Simulation summary

* C12H8N2O4 in P-1, under 4 GPa: HSE06+D3 (remark: doubtful) effective mass of electrons 0.84 m0
* Cu2NiCo2 in C2/m, -1% [010] uniaxial strain: PBEsol+DMFT max. long-lived d moment (PM state) 0.992 μB, maximum short-time (τ = 0) d-shell moment 1.639 μB, ratio of the quasiparticle effective mass to the band mass 2.584
* CoAsS3 in C2/m, fixed CoPS3 cell: DFT-LDA mean density of states in a window of roughly ±0.2 eV centred on E_F 0.132 states/eV per atom
* Mn2Zr7 in C2/m, fixed Ti7Mn2 cell: GGA-PBEsol mean density of states in a window of roughly ±0.2 eV centred on E_F 0.879 states/eV per atom